Calculated properties

| compound | space group | case | theory | theoretical band gap [eV] |
|---|---|---|---|---|
| Cs$_4$V$_2$S$_5$ (cesium vanadium sulfide) | Cm, monoclinic | -2.4% (010) biaxial strain, out-of-plane dimension fixed | DFT-PBEsol | 0.00 |